First-principles data

YGaN2 in P3m1 | DFT (LDA) | volume 14 Å³ per atom
TaMoCo4 in P-3m1 | DFT-PBEsol (remark: doubtful: two programs disagree under PBEsol) | density of states within about 0.4 eV of the Fermi level 1.496 states/eV per atom | largest spin moment on one atom 0.249 μB
Ca2IrNi3P4 in P-4m2, P = 8 GPa | HISS+SOC | density of states within about 0.2 eV of the Fermi level 0.333 states/eV per atom
La2FeScSe6 in Fm-3m, P = 3 GPa | DFT-r2SCAN | density of states within about 0.2 eV of the Fermi level 0.540 states/eV per atom | spin polarisation near the Fermi level -88.21 % | largest spin moment on one atom 0.954 μB